At the RPBE on r2SCAN+rVV10 geometries level, free-standing monolayer 1H-MoS2 with one Re_Mo substitutional defect and one adsorbed Ta atom (remark: the same calculation in r2SCAN+rVV10 missed its lab check; a lower state that displaces an atom of the sheet isn't counted) shows a binding energy at the most stable site, relative to the free atom (positive = bound) of 5.13 eV and a lowest-energy-site energy with respect to an adatom on the pristine monolayer of -2.82 eV.

According to r2SCAN meta-GGA, the substitutional Si-S pair (both on Cu sites) in cubic copper (Cu) (#225) (supercell with 108 lattice sites) (remark: this method missed its lab check on indium's pairs in Cu and Ag) has a binding energy (most stable structure identified, positive for attraction and negative for repulsion) of 0.032 eV.

At the RPBE on r2SCAN+rVV10 geometries level, a lone copper (Cu) atom on free-standing pristine monolayer h-BN, lattice stretched 6% in both in-plane directions (remark: the same calculation in r2SCAN+rVV10 missed its lab check) shows a binding energy at the most stable site, relative to the free atom (positive = bound) of 0.01 eV and an energy at the penetration transition state, referenced to the free atom of 4.37 eV.

At the RPBE on r2SCAN+rVV10 geometries level, single Sr atom on unsupported single-vacancy (SV) graphene, one C removed and the 3 vacancy-edge atoms exchanged for N (remark: the same calculation in r2SCAN+rVV10 missed its lab check) shows a binding energy at the most stable site, relative to the free atom (positive = bound) of 3.77 eV, an energy at the penetration transition state, referenced to the free atom of 2.50 eV, a lowest-energy-site energy with respect to an adatom on the pristine monolayer of -3.41 eV and a transition-state energy for passing through the sheet, relative to an adatom on the pristine sheet of 2.86 eV.

At the r2SCAN+rVV10 level, Ir adatom on a free-standing 1H-MoS2 monolayer with a V_S2 column vacancy (top and bottom S of the same column missing) (remark: this method missed its lab check) shows a binding energy at the most stable site, relative to the free atom (positive = bound) of 5.33 eV, an energy at the penetration transition state, referenced to the free atom of -3.53 eV, a formation energy at the most stable site, referenced to bulk Ir of 2.25 eV, a formation energy of the pass-through transition state, referenced to bulk Ir of 4.05 eV, a lowest-energy-site energy with respect to an adatom on the pristine monolayer of -2.13 eV and a transition-state energy for passing through the sheet, relative to an adatom on the pristine sheet of -0.33 eV.

According to HSE06+rVV10 on r2SCAN+rVV10 geometries, Na adatom on a free-standing 1H-WS2 monolayer with a V_S2 column vacancy (top and bottom S of the same column missing) (remark: the same calculation in r2SCAN+rVV10 missed its lab check) has a binding energy at the most stable site, relative to the free atom (positive = bound) of 2.18 eV, an energy at the penetration transition state, referenced to the free atom of 5.13 eV, a lowest-energy-site energy with respect to an adatom on the pristine monolayer of -1.22 eV and a transition-state energy for passing through the sheet, relative to an adatom on the pristine sheet of 6.09 eV.

At the rev-vdW-DF2 on r2SCAN+rVV10 geometries level, a single Mn adatom on freestanding graphene with a trivacancy (V3) (remark: the same calculation in r2SCAN+rVV10 missed its lab check) shows a binding energy at the most stable site, relative to the free atom (positive = bound) of 5.54 eV and a lowest-energy-site energy with respect to an adatom on the pristine monolayer of -5.34 eV.

According to r2SCAN+rVV10, single-atom Re on a suspended graphene sheet with a 4O-substituted divacancy rim (remark: this method missed its lab check; a second code binds it more weakly; a lower state that displaces an atom of the sheet isn't counted) has a binding energy at the most stable site, relative to the free atom (positive = bound) of 2.75 eV.

At the rev-vdW-DF2 on r2SCAN+rVV10 geometries level, single Mo atom on defective monolayer h-BN (free-standing, 4-atom vacancy: one B and its three first neighbours) (remark: the same calculation in r2SCAN+rVV10 missed its lab check) shows a binding energy at the most stable site, relative to the free atom (positive = bound) of 3.05 eV and a lowest-energy-site energy with respect to an adatom on the pristine monolayer of -2.80 eV.

At the PBEsol on rescaled r2SCAN geometries level, the C-C pair (interstitial C) in Mo (Im-3m) (108-site supercell, 3.67 Å apart, sharing 1 host neighbour, each C beside 6 Mo) (remark: not checked against measurements; the interaction reaches far, so further shells and periodic images may matter) shows an Eb (positive if bound) of 0.295 eV.

According to r2SCAN+rVV10 on rev-vdW-DF2 geometries, Cr adatom on a free-standing 1H-TaS2 monolayer with a V_S2 column vacancy (top and bottom S of the same column missing) (remark: this method missed its lab check; noisy, as this method makes the sheet falsely magnetic) has a binding energy at the most stable site, relative to the free atom (positive = bound) of 3.18 eV, an energy at the penetration transition state, referenced to the free atom of -0.71 eV, a lowest-energy-site energy with respect to an adatom on the pristine monolayer of -0.11 eV and a transition-state energy for passing through the sheet, relative to an adatom on the pristine sheet of 2.36 eV.

According to rev-vdW-DF2 on r2SCAN+rVV10 geometries, single Ti atom on freestanding 1T-ZrS2 monolayer with two S vacancies at nearest sites on opposite faces (remark: the same calculation in r2SCAN+rVV10 missed its lab check; includes a lasting relaxation of the sheet; the empty opening is metastable) has a binding energy at the most stable site, relative to the free atom (positive = bound) of 5.30 eV, an energy at the penetration transition state, referenced to the free atom of -3.65 eV, a lowest-energy-site energy with respect to an adatom on the pristine monolayer of -0.13 eV and a transition-state energy for passing through the sheet, relative to an adatom on the pristine sheet of 1.52 eV.

At the RPBE on r2SCAN+rVV10 geometries level, one Cu atom on free-standing graphene with a single C vacancy, at 6% biaxial tension (remark: the same calculation in r2SCAN+rVV10 missed its lab check) shows a binding energy at the most stable site, relative to the free atom (positive = bound) of 4.44 eV, an energy at the penetration transition state, referenced to the free atom of -4.14 eV, a lowest-energy-site energy with respect to an adatom on the pristine monolayer of -4.29 eV and a transition-state energy for passing through the sheet, relative to an adatom on the pristine sheet of -3.99 eV.

At the rev-vdW-DF2 on r2SCAN+rVV10 geometries level, single Ni adatom on a defect-free, free-standing h-BN monolayer (remark: the same calculation in r2SCAN+rVV10 missed its lab check) shows a binding energy at the most stable site, relative to the free atom (positive = bound) of 1.11 eV and an energy at the penetration transition state, referenced to the free atom of 4.05 eV.

According to rev-vdW-DF2 on r2SCAN+rVV10 geometries, one Li atom on free-standing pristine monolayer 1H-MoS2, at 2% biaxial tension (remark: the same calculation in r2SCAN+rVV10 missed its lab check) has a binding energy at the most stable site, relative to the free atom (positive = bound) of 2.03 eV.

At the HSE06+rVV10 on r2SCAN+rVV10 geometries level, one Ta atom on free-standing monolayer 1H-WSe2 with a vacancy of one W and three of its Se neighbours (cut from the upper face) (remark: the same calculation in r2SCAN+rVV10 missed its lab check) shows a binding energy at the most stable site, relative to the free atom (positive = bound) of 9.62 eV, an energy at the penetration transition state, referenced to the free atom of -9.09 eV, a lowest-energy-site energy with respect to an adatom on the pristine monolayer of -7.77 eV and a transition-state energy for passing through the sheet, relative to an adatom on the pristine sheet of -7.24 eV.